First-principles data

Formula, Symmetry, System, Functional, Cell volume per atom [Å3/atom]
Zn₂MoO₄(Se₀.₇Te₀.₃O₃), P2₁, disordered solid solution, r²SCAN, 14